Simulation summary

Cu5Co2 in R-3m by DFT-LDA => theoretical band-gap energy 0.0 eV
SnSe3 in P4/nmm by r2SCAN meta-GGA => theoretical band-gap energy 0.0 eV